Ta₃Zr₂ [R3̄m, rhombohedral] / PW91 / density of states N(E) averaged over approximately EF ± 0.2 eV 1.647 states/eV per atom
SbVS₄ [P3m1, trigonal], (0001) biaxial strain, ε = -3% / vdW-DF-cx / density of states N(E) averaged over approximately EF ± 0.2 eV 0.442 states/eV per atom / spin polarization ratio near the Fermi energy 20.55 % / maximum spin magnetic moment on a single atom 1.033 μB
TaHfZr₂Ge₄ [Pmmm, orthorhombic], ε_biax = +1% in the (010) plane, all other strains zero / optB88-vdW / density of states N(E) averaged over approximately EF ± 0.2 eV 0.452 states/eV per atom
PtSi [Fm3̄m, cubic], under an applied pressure of 12 GPa / GGA-PBEsol / density of states N(E) averaged over approximately EF ± 0.2 eV 0.386 states/eV per atom / mean magnitude of the group velocity on the Fermi surface 10.04 10⁵ m/s / relative enthalpy ΔH vs. the Pnma polymorph 421.2 meV per atom